Simulation summary

Q: What does r²SCAN give for tetragonal Mg3NiAu4 [P4/mmm]?
A: The resistivity × MFP, worst axis is 11.3 ×10⁻¹⁶ Ω m².

Q: What does r²SCAN give for monoclinic AsPO5 [C2/c]?
A: The ΔEf is -1.73 eV/atom.

Q: What does r2SCAN+rVV10 give for orthorhombic Sr2ZnAsP [Cmc21]?
A: The stiffness matrix element C11 is 114 GPa, the stiffness matrix element C12 is 38.8 GPa, the stiffness matrix element C13 is 29.6 GPa, the stiffness matrix element C22 is 49.1 GPa, the stiffness matrix element C23 is 40.7 GPa and the stiffness matrix element C33 is 63.2 GPa.

Q: What does HSE give for rhombohedral Rb3AuTe2 [R-3c]?
A: The calculated smallest direct gap is 2.93 eV, the calculated band gap including spin-orbit coupling is 2.67 eV and the calculated spin-orbit-corrected direct band-gap energy is 2.69 eV.